HfZr3Pd2 (P4mm) | r2SCAN+SOC | volume per atom: 19.8 Å³ per atom
rhombohedral Na2Li2CaP2 (sodium lithium calcium phosphide) (R-3m, rhombohedral) | DFT-PBEsol | ΔH_f: -0.69 eV/atom
trigonal Pt3SSe2Te3 (P3m1, trigonal), ε_[1-100] = +2%, uniaxial | r2SCAN+D3(BJ) (remark: without LO-TO splitting) | highest Γ-point phonon frequency: 278 cm^-1
monoclinic Mn2F3I (Cm, monoclinic) | HSE06+D3 (remark: not the ground state) | average distance from the Mn site to its 3 nearest neighbors: 2.007 Å
monoclinic LiYI4 (lithium yttrium iodide) (C2/m, monoclinic) | PET-MAD-S 1.6+D3(BJ) (machine-learned potential) (remark: without LO-TO splitting) | highest Γ-point phonon frequency: 246 cm^-1
monoclinic AuS (gold sulfide) (C2/m, monoclinic), (100) biaxial strain, ε_∥ = -2.25%, ε_⊥ = 0 | HSE06+D3 | calculated E_g (direct): 2.200 eV | energy relative to the unstrained structure: 7.943 meV per atom | half-trace of the in-plane stress tensor (compression negative): -2.518 GPa
trigonal Sr-Mg-Au-Ga compound SrMgAu2Ga2 (P-3m1, trigonal) | DFT-PBEsol | incompressibility: 69 GPa
tetragonal CsO4Br (I4_1/amd, tetragonal) | SevenNet-0+D3(BJ) (machine-learned potential) | ΔH_f: -0.56 eV/atom
rhombohedral Sn2Ge3S2Se3 (R3m, rhombohedral) | DFT (LDA) (remark: doubtful: it includes the strain energy of another functional's geometry) | ΔH_f: -0.31 eV/atom
orthorhombic Zn2SiO4 (Imma, orthorhombic) | SevenNet-l3i5+D3(BJ) (machine-learned potential) (remark: without LO-TO splitting) | highest Γ-point phonon frequency: 736 cm^-1
orthorhombic ZrTi2C (zirconium titanium carbide) (Cmmm, orthorhombic) | DFT-PBEsol | volume per atom: 15.4 Å³ per atom
MgPb7SSe7 (P3m1) | optB88-vdW (remark: doubtful: the cells may differ in a second way, such as a distortion that only some of them made, so their differences needn't come from the stated change) | calculated band gap E_g: 1.23 eV